RbC4N5 [P21/c] | DFT (r2SCAN) | calculated electronic band gap: 4.15 eV
Ti2Te [I4/mmm, tetragonal] | DFT (r2SCAN) | calculated electronic band gap: 0.00 eV
MnLi2SiO4 [Pc, monoclinic] | hybrid DFT (HSE06) | calculated electronic band gap: 4.81 eV
Tb4N2Te3 [Pnna] | hybrid DFT (HSE06) (remark: 4f levels left out) | calculated electronic band gap: 2.13 eV
CoUS3 [Pnma] | hybrid DFT (HSE06) | calculated electronic band gap: 0.63 eV
Cu3K4F10 [I4/mmm, tetragonal] | DFT (r2SCAN) | calculated electronic band gap: 0.00 eV
Li3PaS4 [P2/c] | hybrid DFT (HSE06) | calculated electronic band gap: 2.77 eV
Pt6RuNi [C2/m, monoclinic] | hybrid DFT (HSE06) | calculated electronic band gap: 0.00 eV